Computed values

PBEsol gives V$_{Co}$ (q = 0) (12-fold site) in tetragonal Ga$_{4}$Co$_{2}$Mn (space group P4/mmm) (28 atoms/cell) a mean outward shift of the defect site's first shell of neighbours of -0.015 Å and a largest shift of a host atom of 0.037 Å.
r2SCAN gives V$_{Fe}$ (q = 0) in hexagonal Sn$_{2}$GaFe$_{3}$ (space group P6/mmm) (36 atoms/cell) a mean outward shift of the defect site's first shell of neighbours of -0.011 Å and a largest shift of a host atom of 0.065 Å.